Computed values

Fm-3m ZrO2(110)/Fm-3m SrO(100) interface, coincidence cell 2 by r²SCAN+rVV10 -> W_sep 0.931 J m⁻², shortest interfacial contact distance 2.15 angstrom, interfacial dipole shift 1.77 eV
Pa-3 SrN2O6(110)/P2_1/m ZrSe3(001) interface by r²SCAN+rVV10 -> W_sep 0.223 J m⁻², shortest interfacial contact distance 3.18 angstrom, interfacial dipole shift 0.501 eV
R-3c LaAlO3(0001)/P6_3mc BeO(0001)A interface by r²SCAN+rVV10 -> W_sep 1.89 J m⁻², shortest interfacial contact distance 1.63 angstrom, interfacial dipole shift -0.794 eV
Pm-3m FeCo(110)/R-3c LaCuO3(10-14) interface by r²SCAN+rVV10 -> W_sep 3.68 J m⁻², shortest interfacial contact distance 1.98 angstrom, contact potential difference (CPD) -0.767 eV
Pnnm In4Se3(010)/Pnma SrSnO3(010) interface by r²SCAN+rVV10 -> W_sep 0.566 J m⁻², shortest interfacial contact distance 2.32 angstrom, interfacial dipole shift 0.830 eV
2D heterostructure GaSe/WSi2N4 by r²SCAN+rVV10 -> E_bind 16.1 meV/Å², van der Waals gap 3.43 angstrom, dipole-induced potential step at the interface 0.111 eV
CdSe/Hg0.5625Cd0.4375Se heterojunction grown on GaSb(001) by HSE06 with spin–orbit coupling -> electron barrier from CdSe into Hg0.5625Cd0.4375Se -0.670 eV, hole barrier from CdSe into Hg0.5625Cd0.4375Se -0.318 eV, theoretical energy gap of CdSe 1.39 eV, theoretical energy gap of Hg0.5625Cd0.4375Se 0.401 eV
F-43m CdTe(110) on top of Ia-3 La2O3(110) by r²SCAN+rVV10 with HSE06 band edges -> hole barrier from CdTe into La2O3 0.890 eV, electron barrier from La2O3 into CdTe -2.73 eV
Rh(111) on LiTaO3(10−10) (lithium niobate structure) by r²SCAN+rVV10 (remark: this method failed a lab check: a work of adhesion's change between two substrates) -> W_sep 1.46 J m⁻², W_adh (upper limit 2 × metal surface energy) 1.46 J m⁻², wetting angle 117 deg
P63/mmc V2AlC(0001) on R-3m Bi(0001) by r²SCAN+rVV10 -> W_sep 1.66 J m⁻², shortest interfacial contact distance 2.68 angstrom, contact potential difference (CPD) 0.701 eV
β-Al1.25In0.25Ga0.5O3/β-Al1.5In0.25Ga0.25O3 heterojunction grown on β-Al1.5Ga0.5O3(−201) by a dielectric-dependent hybrid with spin–orbit coupling -> electron barrier from β-Al1.25In0.25Ga0.5O3 into β-Al1.5In0.25Ga0.25O3 0.263 eV, theoretical energy gap of β-Al1.25In0.25Ga0.5O3 6.08 eV, theoretical energy gap of β-Al1.5In0.25Ga0.25O3 6.41 eV
R-3m Ba3V2O8(01-12) on top of Pbca PdS2(001) by r²SCAN+rVV10 with HSE06 band edges -> hole barrier from Ba3V2O8 into PdS2 -1.81 eV, electron barrier from PdS2 into Ba3V2O8 2.63 eV
P-4m2 AlInP2(100) [zincblende (110)] on I4/mmm Cs2HgO2(110) by r²SCAN+rVV10 -> W_sep 0.690 J m⁻², shortest interfacial contact distance 1.74 angstrom, interfacial dipole shift 2.03 eV
PrPd2As2 (I4/mmm) by PBEsol -> mass density 8.91 g cm⁻³, decomposition energy ΔEd (compound minus competing phases) 29 meV/atom, density of states at the Fermi energy 0.30 per eV per atom
2D heterostructure BN/HfS3 by r²SCAN+rVV10 with HSE06 band edges -> electron barrier from HfS3 into BN 3.59 eV
P6/mmm NbB2(0001)/Imm2 Cu2GeTe3(101) interface, coincidence cell 3 by r²SCAN+rVV10 -> W_sep 2.86 J m⁻², shortest interfacial contact distance 2.52 angstrom, contact potential difference (CPD) -0.0380 eV
Ag(111) on HfO2(001) (tetragonal zirconia structure) by r²SCAN+rVV10 -> interlayer distance at the interface 2.41 angstrom
film of Fm-3m Au(111) on Fm-3m LaP(100), coincidence cell 2 by r²SCAN+rVV10 with HSE06 band edges (remark: this method failed a lab check: a barrier's change between two metals on one substrate) -> n-SBH -0.363 eV, p-SBH 0.437 eV
Si0.3125Ge0.6875/Ge heterojunction grown on Ge(001) by HSE06 with spin–orbit coupling -> electron barrier from Si0.3125Ge0.6875 into Ge 0.151 eV, hole barrier from Si0.3125Ge0.6875 into Ge -0.189 eV, theoretical energy gap of Si0.3125Ge0.6875 0.753 eV, theoretical energy gap of Ge 0.716 eV
I4/mmm In(001)/Pm-3m Sc3InN(100) interface by r²SCAN+rVV10 -> W_sep 1.99 J m⁻², shortest interfacial contact distance 2.65 angstrom, contact potential difference (CPD) 0.650 eV
I4/mmm In(101) on Fd-3m NdMg2(111) by r²SCAN+rVV10 -> W_sep 2.23 J m⁻², shortest interfacial contact distance 2.91 angstrom, contact potential difference (CPD) 0.626 eV
P-3m1 PdTe2(0001)/P-62m SrAs(10-10) interface by r²SCAN+rVV10 -> shortest interfacial contact distance 2.78 angstrom, interfacial dipole shift 2.09 eV
P21/c MoO2(010) on Fm-3m Li2S(110), fit 2 by r²SCAN+rVV10 with HSE06 band edges (remark: this method failed a lab check: a barrier's change between two metals on one substrate) -> n-SBH 2.42 eV, p-SBH 1.90 eV
Co(0001)/SrO-terminated SrTiO3(001) interface by r²SCAN+rVV10 with HSE06 band edges -> n-SBH 0.665 eV
LaSi/InAlAs2(110) stack by r²SCAN with HSE06 band edges (remark: this method failed a lab check: a barrier's change between two contacts on one III–V crystal; this method failed a lab check: a barrier's change between two nitrides or other such compounds on Si or Ge) -> n-SBH 0.483 eV, p-SBH 0.877 eV
P6_3/mmc Ti(0001)/P-3m1 La2O3(0001) interface by r²SCAN+rVV10 -> shortest interfacial contact distance 2.01 angstrom, interfacial dipole shift 2.63 eV
Ta(110)/LaAlO3(10−14) interface by r²SCAN+rVV10 with HSE06 band edges -> n-SBH 1.04 eV
film of Pm-3m HfRu(111) on Pnma InSbS3(001) by r²SCAN+rVV10 with HSE06 band edges (remark: this method failed a lab check: a barrier's change between two metals on one substrate) -> n-SBH 0.144 eV, p-SBH 2.01 eV
AlAs/GaAs heterojunction grown on AlP0.8125Sb0.1875(001) by HSE06 with spin–orbit coupling -> electron barrier from AlAs into GaAs 0.0783 eV, hole barrier from AlAs into GaAs -0.600 eV, theoretical energy gap of AlAs 1.88 eV, theoretical energy gap of GaAs 1.36 eV; vs experimental value: the interface of GaAs with AlAs: conduction band offset = 0.29 eV (AlAs's edge is the higher, 300 K), valence band offset = 0.5 eV (in size, film, approximate value, MBE grown)
Fm-3m Au(110) on I4/mmm Ba2ZnN2(110), fit 2 by r²SCAN+rVV10 with HSE06 band edges (remark: this method failed a lab check: a barrier's change between two metals on one substrate) -> n-SBH 0.364 eV, p-SBH 0.820 eV
Pm-3m CsCl(110) on top of Cmc2_1 BaMgF4(010), coincidence cell 2 by r²SCAN+rVV10 with HSE06 band edges -> hole barrier from CsCl into BaMgF4 2.73 eV, electron barrier from BaMgF4 into CsCl -0.144 eV
Fm-3m PrH2(111)/R-3m GeSb2Te4(0001) interface by r²SCAN+rVV10 (remark: this method failed a lab check: work of separation) -> W_sep 1.01 J m⁻²